Calculated properties

When Sc2ZrNiCu2Al2Ga (space group Amm2) is calculated with PET-OMat-S (machine-learned potential) (remark: doubtful: it relaxed to a cell whose proportions differ from the given one's by over 8%), the VRH shear modulus G is 45.11 GPa, the isotropic Young's modulus in the Voigt–Reuss–Hill (VRH) scheme is 118.4 GPa, the maximum zone-centre vibrational frequency of the computational cell is 311.4 cm⁻¹, the alloy formation enthalpy from the Amm2 parent compounds Sc2ZrNiCu2Al3 and Sc2ZrNiCu2Ga3 is -3.037 meV/atom, the Voigt-Reuss-Hill Poisson ratio ν_VRH is 0.312 and the aggregate compressional wave velocity VP is 5.471 km s⁻¹.
We ran PET-OMAD-S (machine-learned potential) on Ba5Mg4In4 (space group C2/m) and found that its VRH shear modulus G is 9.52 GPa, its isotropic Young's modulus in the Voigt–Reuss–Hill (VRH) scheme is 25.14 GPa and its Voigt-Reuss-Hill Poisson ratio ν_VRH is 0.321.